DFT results

[PBEsol ΔSCF on r2SCAN geometries] wurtzite BeO, beryllium–oxygen divacancy, charge -2, atom: Be with 4 O at 1.54 to 1.71 Å, 2.6 Å from the defect (remark: such values missed their lab check, which had only other elements): Be 1s BE shift vs. pristine crystal = -1.57 eV